Calculated properties

Task: estimate the LDA result for HfPtS4 (P-3m1) (+1% biaxial strain in the (0001) plane).
Answer: energy relative to the unstrained cell 2.431 meV/atom and mean in-plane stress, positive in tension 2.008 GPa

Q: What does LDA give for zincblende aluminium arsenide (under +1.5% shear between [001] and [110])?
A: The energy relative to the unstrained cell is 0.851 meV/atom and the shear stress is 0.800 GPa.

Task: estimate the r²SCAN result for Ba₂LaTaO₆ (No. 12) ((001) biaxial strain, ε = -1%).
Answer: energy relative to the unstrained cell 1.837 meV/atom and mean in-plane stress, positive in tension -1.827 GPa

Task: estimate the Stillinger-Weber (force field) result for ordered ZnS₀.₅Se₀.₅ (No. 156) ((0001) biaxial strain, ε = -0.5%).
Answer: energy relative to the unstrained cell 0.456 meV/atom and mean in-plane stress, positive in tension -0.735 GPa

Task: estimate the r²SCAN result for MgTe (F-43m) (-2% uniaxial strain along [110]).
Answer: energy relative to the unstrained cell 1.694 meV/atom and uniaxial stress, positive in tension -0.809 GPa

Task: estimate the SevenNet-l3i5+D3(BJ) (machine-learned potential) result for Mg₂Hg₂Se₃Te (No. 156) ((0001) biaxial strain, ε = +1%).
Answer: energy relative to the unstrained cell 1.278 meV/atom and mean in-plane stress, positive in tension 0.692 GPa

Task: estimate the r²SCAN+D3(BJ)-ATM result for WZ gallium monoarsenide ((11-20) biaxial strain, ε = -3%).
Answer: energy relative to the unstrained cell 21.48 meV/atom and mean in-plane stress, positive in tension -5.181 GPa

Task: estimate the HSE06 result for In₃GaPSb₃ (No. 6) (under +1.5% shear between [001] and [010]).
Answer: energy relative to the unstrained cell 0.699 meV/atom and shear stress 0.446 GPa

Task: estimate the GGA-PBEsol result for wurtzite-kesterite AZTS ((001) biaxial strain, ε = -0.75%).
Answer: energy relative to the unstrained cell 0.689 meV/atom and mean in-plane stress, positive in tension -0.656 GPa

Task: estimate the EAM (force field) result for FePd₂Cu (No. 123) (+1.5% uniaxial deformation along [001], cell otherwise fixed).
Answer: energy relative to the unstrained cell 1.698 meV/atom and uniaxial stress, positive in tension 2.695 GPa

Q: What does r²SCAN+D4 give for KAgO₂ (No. 15) ((001) biaxial strain, ε = +0.5%)?
A: The energy relative to the unstrained cell is 0.160 meV/atom and the mean in-plane stress, positive in tension is 0.269 GPa.

Task: estimate the PET-OMat-S (machine-learned potential) result for Be₅Pt (No. 216) ((001) biaxial strain, ε = -1.2%).
Answer: energy relative to the unstrained cell 3.532 meV/atom and mean in-plane stress, positive in tension -5.467 GPa

Q: What does SevenNet-0 (machine-learned potential) give for NiGaO₃ (No. 194) ((11-20) biaxial strain, ε = +1%)?
A: The energy relative to the unstrained cell is 0.711 meV/atom and the mean in-plane stress, positive in tension is 1.100 GPa.

Task: estimate the GGA-PBEsol result for In₂GeTe (No. 122) ((001) biaxial strain, ε = -1.6%).
Answer: energy relative to the unstrained cell 3.008 meV/atom and mean in-plane stress, positive in tension -0.951 GPa

Q: What does HSE06 give for Hf₂Mn₃Fe (No. 166) (-1% uniaxial deformation along [0001]) (remark: doubtful)?
A: The energy relative to the unstrained cell is 1.058 meV/atom and the uniaxial stress, positive in tension is -2.189 GPa.

Task: estimate the LDA result for ZrAuIn (F-43m) (-1.5% biaxial strain in the (111) plane).
Answer: energy relative to the unstrained cell 7.979 meV/atom and mean in-plane stress, positive in tension -3.765 GPa

Q: What does MACE-MPA-0 (machine-learned potential) give for BaSi₂ (barium silicide) (No. 191) (-0.5% uniaxial deformation along [11-20])?
A: The energy relative to the unstrained cell is 0.074 meV/atom and the uniaxial stress, positive in tension is -0.191 GPa.

Task: estimate the GGA-PBEsol result for GaAlAsSb (No. 26) ((100) biaxial strain, ε = -0.5%).
Answer: energy relative to the unstrained cell 0.515 meV/atom and mean in-plane stress, positive in tension -0.643 GPa

Q: What does PET-OMat-S (machine-learned potential) give for hexagonal diamond elemental silicon (No. 194) ((0001) biaxial strain, ε = +0.75%)?
A: The energy relative to the unstrained cell is 1.601 meV/atom and the mean in-plane stress, positive in tension is 1.636 GPa.

Q: What does LDA give for Cd4Hg2S4TeSe (P1) (+3% biaxial strain in the (001) plane)?
A: The energy relative to the unstrained cell is 12.69 meV/atom and the mean in-plane stress, positive in tension is 2.545 GPa.

Q: What does rVV10 give for In₂PbGeTe₂ (No. 8) ((001) biaxial strain, ε = +2%)?
A: The energy relative to the unstrained cell is 5.331 meV/atom and the mean in-plane stress, positive in tension is 1.143 GPa.

Task: estimate the optB88-vdW result for alpha-tin(II) oxide (No. 129) (-3% uniaxial deformation along [110], cell otherwise fixed).
Answer: energy relative to the unstrained cell 8.706 meV/atom and uniaxial stress, positive in tension -4.923 GPa

Task: estimate the HSE06 result for In4Al3As2Sb5 (R3m) (+3% uniaxial strain along [0001]).
Answer: energy relative to the unstrained cell 7.766 meV/atom and uniaxial stress, positive in tension 2.692 GPa

Q: What does MACE-MPA-0 (machine-learned potential) give for MgCdZn₂Se₂S₂ (No. 5) ((001) biaxial strain, ε = -2.25%)?
A: The energy relative to the unstrained cell is 5.791 meV/atom and the mean in-plane stress, positive in tension is -1.721 GPa.

Q: What does HSE06 give for ZnSnBi₂ (No. 122) (-1.5% uniaxial deformation along [001])?
A: The energy relative to the unstrained cell is 0.897 meV/atom and the uniaxial stress, positive in tension is -0.545 GPa.

Task: estimate the r²SCAN+D3(BJ)-ATM+SOC result for AcRhH6 (R-3m) (-3% biaxial strain in the (0001) plane).
Answer: energy relative to the unstrained cell 8.717 meV/atom and mean in-plane stress, positive in tension -4.809 GPa

Task: estimate the MACE-MPA-0 (machine-learned potential) result for Hf2S (P63/mmc) (-1.2% biaxial strain in the (10-10) plane).
Answer: energy relative to the unstrained cell 4.470 meV/atom and mean in-plane stress, positive in tension -3.062 GPa

Q: What does GGA-PBEsol give for MnRe₃Ga₄Si₄ (No. 107) (+3% uniaxial deformation along [110], cell otherwise fixed)?
A: The energy relative to the unstrained cell is 13.00 meV/atom and the uniaxial stress, positive in tension is 10.31 GPa.

Q: What does vdW-DF3-opt1 give for MgHg₂Zn₃Te₆ (No. 156) (-3.6% uniaxial deformation along [0001], cell otherwise fixed)?
A: The energy relative to the unstrained cell is 11.85 meV/atom and the uniaxial stress, positive in tension is -3.180 GPa.

Q: What does MACE-MPA-0 (machine-learned potential) give for Zn₂OS (No. 122) ((100) biaxial strain, ε = -2.4%)?
A: The energy relative to the unstrained cell is 5.301 meV/atom and the mean in-plane stress, positive in tension is -2.285 GPa.

Task: estimate the SOGGA11 result for TaAs (tantalum monoarsenide) (No. 109) (+1.5% uniaxial deformation along [001], cell otherwise fixed).
Answer: energy relative to the unstrained cell 2.749 meV/atom and uniaxial stress, positive in tension 3.463 GPa

Q: What does GGA-PBEsol give for Ba₄SeS₂Te (No. 47) (+1.5% uniaxial deformation along [001], cell otherwise fixed)?
A: The energy relative to the unstrained cell is 1.665 meV/atom and the uniaxial stress, positive in tension is 0.996 GPa.